Computed values

## AlB2-type VB2 (P6/mmm), P substituting for B, 1 in 16
r2SCAN meta-GGA results
DOS within ~0.4 eV of EF: 0.424 states/eV per atom

## ScGe2SbTe5 (P3m1), neutral germanium monovacancy (V_Ge) (site 1 of 2), 36-atom simulation cell, with respect to the elemental phases
DFT-LDA results
remark: doubtful: it includes the strain energy of another functional's geometry
formation energy E_f: 0.66 eV

## GaAlO3 (R3c), (11-20) surface, 4.9 Å film
PBE+D3(BJ) results
CBM depth below vacuum: 4.71 eV

## 2H-WSe2 (P63/mmc), neutral tungsten monovacancy (V_W), supercell size: 24 atoms, chemical potential limit: Se-rich
PET-OMat-S (machine-learned potential) results
remark: doubtful: it includes the strain energy of another functional's geometry
formation energy E_f: 2.55 eV

## Bi2Sb2SeSTe4, neutral tellurium monovacancy (V_Te) (site 4 of 4) in a sheet, supercell of 20 atoms
DFT (PBE) results
remark: doubtful
CBM depth below vacuum: 4.97 eV

## 2H-MoSe2, neutral interstitial selenium (Se_i), supercell of 24 atoms
rev-vdW-DF2 results
maximum displacement of a host atom from its unrelaxed position: 0.321 angstrom

## InGaSSe (R3m), sheet, 2-layer-thick film
PBE+D3(BJ) results
remark: doubtful
CBM depth below vacuum: 4.93 eV

## W3MoGeSi7 (Amm2)
DFT (PBEsol) results
DOS within ~0.4 eV of EF: 0.156 states/eV per atom

## NbN (I41md), (110) surface, 17.5 Å film
DFT-LDA results
E_vac − E_VBM: 2.92 eV

## Pt2AgCu3 (Amm2), (010) surface, 5.5 Å film
EAM (force field) results
E_surf: 1.84 J/m²

## TiCrSb2 (10-10) (P-3m1), 10.5 Å slab
DFT (PBEsol) results
mean distance to the closest neighbouring atom: 2.702 angstrom
slab thickness d between the centres of the outermost atoms: 9.359 angstrom
smallest interatomic separation: 2.679 angstrom

## orthorhombic FeTe2
DFT (PBE) results
lattice constant a: 5.256 angstrom
lattice parameter b: 6.254 angstrom
c-axis length: 3.892 angstrom
measured: a = 5.26 Å (ε, oP6, on the paper's own axes)